Within GGA-PBE, a nanosheet of ZrSn2S6 is found to have an ionization energy of 6.66 eV.
A Cl_{Se} center in 1T-tin diselenide (P-3m1) (1 in 18) was studied in r2SCAN+D3(BJ), where its lattice constant a equals 3.829 Å, its lattice constant c equals 6.236 Å, its mean distance from the doped site to its 3 nearest neighbours equals 2.819 Å and its change in volume per atom equals 0.575 %.